SrInBF6 (P1), sheet, 1 layer by vdW-DF (remark: doubtful) => electron affinity 3.60 eV
ditungsten boride (I4/mcm), Se(B) defect, 1 of 8 replaced by PBEsol => density of states within about 0.4 eV of the Fermi level 0.567 states/eV per atom